{"compound": "La2Sc2Mg15", "space_group": "R-3m, No. 166", "method": "DFT (r2SCAN)", "mean Sc spin magnetic moment including the spin polarization it induces [μ_B]": 0.72}
{"compound": "MnRu3Ga2", "space_group": "Cmmm, No. 65", "method": "r²SCAN+SOC", "m_orb(Mn) for M ∥ b [μ_B]": 0.022, "orbital contribution to the Mn magnetic moment with spins oriented along the a axis [μ_B]": 0.027}